DFT results

- a-WO<sub>3</sub> with 4.1 OH/nm² (W native oxide model), reaction C3H9OSi* + H* → C3H10OSi at a full inhibitor layer of (dimethylamino)trimethylsilane (bound by SiMe3(NMe2) + H* → SiC3H9* + C2H7N; 2.7 per nm²), A = 1.46 nm² per cell: transition-state theory on rev-vdW-DF2//r2SCAN+rVV10 (remark: r2SCAN+rVV10 missed its lab check on layers' densities and losses; no saddle was found; one patch of a glass that a learned potential made; the loss may only thin the layer) log10 of the net rate per site in s⁻¹ at 150 °C, for this reaction in the absence of competing ones -8.5, log10 of the net rate per site in s⁻¹ at 250 °C, for this reaction in the absence of competing ones -3.2, log10 of the net rate per site in s⁻¹ at 350 °C, for this reaction in the absence of competing ones 0.4, log10 of the net rate per site in s⁻¹ at 450 °C, for this reaction in the absence of competing ones 3.0
- amorphous InGaZnO<sub>4</sub> (a-InGaZnO<sub>4</sub>), Ga atom (bonded to 5 O; 3.82 Å from the defect) at an O vacancy (charge +2; the missing O was bonded to 2 In, 1 Ga and 1 Zn; nearest metals Ga at 2.2 Å, Zn at 2.4 Å, In at 2.4 Å, In at 3.0 Å and Zn at 3.4 Å): LAK on r2SCAN geometries (remark: such values missed their lab check; a learned potential made the glass) C_Q(⁷¹Ga) 16.1 MHz
- reaction Ru(C2H5)Cp(CO)2* + H* → RuCp(CO)2* + C2H6* on Ru(0001) precovered with 7.5 H per nm², in-plane cell area 1.59 nm²: harmonic transition-state theory on optB88-vdW//rev-vdW-DF2 (remark: the same calculation in rev-vdW-DF2 missed its lab check on clean surfaces' barriers; the path may rise further; only an estimate, as no saddle converged; may be too fast, as any rise to the separated fragments isn't counted) lg(k<sub>f</sub>/s⁻¹) at 200 °C, site-normalised, unit coverages 2.0, lg(k<sub>f</sub>/s⁻¹) at 300 °C, site-normalised, unit coverages 4.1, lg(k<sub>f</sub>/s⁻¹) at 400 °C, site-normalised, unit coverages 5.5
- the reaction Ni(iPr-amd)2* + H* → Ni(iPr-amd)* + HiPr-amd* on Ni-terminated δ-Ni2Si(100) (axes b < a < c), HiPr-amd: N,N'-diisopropylacetamidine, iPr-amd: N,N'-diisopropylacetamidinate: optB88-vdW//rev-vdW-DF2 (remark: this method puts whole depositions too far uphill) reaction energy with each species adsorbed separately -1.70 eV
- abstraction reaction Zn(CH<sub>3</sub>)<sub>2</sub> + H → Zn(CH<sub>2</sub>)(CH<sub>3</sub>) + H<sub>2</sub> in the gas phase: CCSD(T)//ωB97X-D3(BJ) ΔH<sub>rxn</sub> at 298 K -15.5 kJ mol⁻¹
- amorphous indium gallium zinc oxide with an atomic ratio of In:Ga:Zn = 1:1:2, Zn atom (bonded to 4 O; 3.35 Å from the defect) at an O vacancy (charge +2; the missing O was bonded to 1 In, 1 Ga and 2 Zn; nearest metals Zn at 1.8 Å, In at 2.3 Å, Zn at 2.5 Å, Zn at 3.0 Å and Ga at 3.1 Å): LAK on r2SCAN geometries (remark: such values missed their lab check; a learned potential made the glass; includes a lasting rearrangement of the glass) C_Q(⁶⁷Zn) 25.3 MHz
- aluminum antimonide AlSb [F-43m, cubic], γ-line for a rigid shift of 1/6[11-2] on the (111) plane, glide set, biaxially compressed by 2% parallel to the slip plane: r2SCAN (remark: not checked against measurements) unstable stacking fault energy γ<sub>usf</sub> with relaxation only normal to the slip plane 1210 mJ/m², fractional slip displacement at the energy maximum, relaxed only along the plane normal 0.5, τ<sub>max</sub> (relaxed only along the normal) 16.19 GPa, generalised stacking fault energy at complete slip, with relaxation restricted to the normal direction 22.5 mJ/m²
- clean Si(100)-p(2×2) with buckled dimers, C atom (in C4H10Al; bonded to 2 H, C and Al; one of 2 alike) of reacted AlEt3 (split into C4H10Al (on Si) and C2H5 (on Si)), 0.85 nm⁻² coverage: HSE06 ΔSCF on r2SCAN+rVV10 geometries (remark: not checked against measurements; other products may be lower) C 1s binding energy shift relative to C bonded to 2 H, C and Al in gas-phase triethylaluminum -1.27 eV
- a free-standing (011) film of 8 cation layers cut from polar orthorhombic (Pca21) ZrO2, polar axis c, 1×2 cell, with 3 × (OH⁻ added on the positive face and H⁺ added on the negative face) per 76 Å² cell: r2SCAN+rVV10 (remark: the same calculation in HSE06 missed its lab check; it may have no barrier to the lower form; sensitive to the arrangement of H; only metastable; the k-mesh can miss a band edge) ionization energy from the bulk VBM at the positive polar surface 6.60 eV, E<sub>vac</sub> − E<sub>VBM</sub>(bulk) at the negative polar surface 6.62 eV
- amorphous Si<sub>2</sub>N<sub>2</sub>O slab bearing 1.7 NH<sub>2</sub>, 3.4 OH and 3.4 NH per square nanometer of surface, band of the bend of NH bonded to two Si (mixed with the antisymmetric Si-N stretch of NH bonded to two Si; 4 modes per cell), in-plane cell area of 1.2 nm²: PBEsol (remark: such values missed their lab check in r2SCAN+rVV10; one small patch, and a learned potential made the glass) ω<sub>harm</sub> (intensity-weighted mean) 1118 cm⁻¹
- 5-layer stack of MoS2 in AbA CaC BcB CbC BaB stacking, site order: bottom to top, uppercase = anion: r2SCAN+rVV10 (remark: not checked against measurements) K-point conduction-band minimum (CBM) measured from the upper-surface vacuum level -4.442 eV, CBM weight on layer 1 from the bottom 0.00 %, CBM weight on layer 2 from the bottom 0.00 %, CBM weight on layer 3 from the bottom 50 %, CBM weight on layer 4 from the bottom 50 %, CBM weight on layer 5 from the bottom 0.00 %
- S-substitutional Sn in freestanding ML 1T-HfS<sub>2</sub>: r2SCAN+rVV10 (remark: depends on the cell's size; a carrier spreads over the cell; not checked against measurements) formation energy when neutral (from α-Sn and α-S) 4.45 eV
- CuCl2(001), reaction Cu* + DME(g) → Cu(DME)* (DME = 1,2-dimethoxyethane) at a top Cu atom (originally bonded to 4 Cl), 1.67 nm² cell: rev-vdW-DF2//r2SCAN+rVV10 (remark: not checked against measurements; a lower magnetic state may exist; a state may be metastable; its electronic state is in doubt) energy of reaction for ligand uptake 0.18 eV
- amorphous Si<sub>3</sub>N<sub>4</sub> surface with 4.3 NH<sub>2</sub> nm⁻² and 4.3 NH nm⁻², reaction N-H* + WCl5 → N-WCl4* + HCl, A = 1.16 nm² per cell: rev-vdW-DF2//r2SCAN+rVV10 (remark: r2SCAN+rVV10 missed its lab check on barriers; its edge-sharing tetrahedra may be unusually reactive; one patch of a glass that a learned potential made; other bonds change too; the slab has a lower form) transition-state level, with the zero of energy at the separated reactants -1.31 eV
- Y-doped polar orthorhombic Hf<sub>0.5</sub>Zr<sub>0.5</sub>O<sub>2</sub> (Pca2₁) with Y on 6.25% of cation sites and charge-compensating vacancies on 1.56% of O sites, (111) thin film under -1% biaxial strain, one quasirandom Hf<sub>15</sub>Zr<sub>15</sub>Y<sub>2</sub>O<sub>63</sub> supercell: r2SCAN (remark: not checked against measurements) calculated band-gap energy (counting any defect levels) 3.85 eV
- BN(1L)/Al<sub>2</sub>Se<sub>3</sub>(1L) stack (polar Al<sub>2</sub>Se<sub>3</sub>, α-In<sub>2</sub>Se<sub>3</sub> prototype), √7×√7 on √3×√3 cells, rotated by 11°, the polar layer strained to fit, the polar layer's dipole towards BN, which lies on its fourfold side: r2SCAN+rVV10 (remark: not checked against measurements) E<sub>VBM</sub>(BN) − E<sub>VBM</sub>(polar layer) -1.063 eV, BN VB edge position relative to E<sub>vac</sub> below the polar layer -8.054 eV